TaMoN in P4/nmm by r2SCAN → permittivity at 633 nm (ε1) 4.1, permittivity at 633 nm (ε2) 19
Ni2Pt in No. 6 by r2SCAN → states at Fermi level with spin-orbit coupling 1.13 per eV per atom, cohesive energy with spin-orbit coupling 4.83 eV/atom
FrPtAtO6 in No. 149 by r2SCAN → energy of formation -0.66 eV/atom
K3Pb2PaS6 in C2/m by r²SCAN+rVV10 → mean Bader basin volume (K) 21.2 Å³, mean Bader basin volume (Pb) 25.1 Å³, mean Bader basin volume (Pa) 19.0 Å³, mean Bader basin volume (S) 32.8 Å³
YPd4Sn in No. 55 by r2SCAN → electrons per atom (filled shells, Y 4d) 1.8, band centre from the Fermi level (filled shells, Y 4d) -2.86 eV, electrons per atom (filled shells, Pd 4d) 9.4, band centre from the Fermi level (filled shells, Pd 4d) -3.09 eV, electrons per atom (filled shells, Sn 5s) 1.3, band centre from the Fermi level (filled shells, Sn 5s) -8.41 eV
Zn3P2S8 in P-4n2 by r2SCAN → electron mass (in the ab plane) 1.9 m_e, electron mass (along c) 0.69 m_e
CsAcS2 in No. 166 by HSE06 → theoretical least direct gap 3.68 eV, theoretical band gap with spin-orbit coupling 3.50 eV, theoretical least direct gap with spin-orbit coupling 3.52 eV
Cs2KRh(CN)6 in No. 14 by r2SCAN → shear modulus 5.2 GPa, Young's modulus 14.1 GPa, Poisson ratio 0.35, density 2.62 g/cm³, hydrostatic bulk modulus 15.7 GPa, universal anisotropy index 0.84
SrAu2Sn2 in No. 11 by r2SCAN → nearest neighbours (Au–Sn) 2.69 Å, nearest neighbours (Sr–Au) 3.37 Å
SrCaAuBi in No. 216 by HSE06 → theoretical band gap 0.43 eV
Ta2MoAu in No. 123 by r2SCAN → nearest neighbours (Ta–Mo) 2.76 Å, nearest neighbours (Ta–Au) 2.87 Å
GaSb in R-3m by r²SCAN+rVV10 → electrons per atom (filled shells, Ga 4s) 1.1, band centre from the valence band top (filled shells, Ga 4s) -6.90 eV, electrons per atom (filled shells, Ga 4p) 2.1, band centre from the valence band top (filled shells, Ga 4p) -3.59 eV, electrons per atom (filled shells, Sb 5s) 1.5, band centre from the valence band top (filled shells, Sb 5s) -9.77 eV